Calculated properties

## cubic GaAs(110) grown on orthorhombic InOF(100)
r2SCAN+rVV10 with HSE06 band edges results
valence offset (film less substrate): 3.14 eV
conduction offset (film less substrate): 1.30 eV